Computed values

F diffusion along the Σ5 (310)[001] symmetric tilt grain boundary in bcc Mo
functional: RPBE
remark: the same calculation in r2SCAN missed its lab check
F_i migration barrier, [001] direction: 0.68 eV
F_i migration barrier, [1-30] direction: 0.73 eV

F diffusion in bulk bcc W
functional: PBEsol
remark: the same calculation in r2SCAN missed its lab check
migration barrier of the interstitial F: 0.36 eV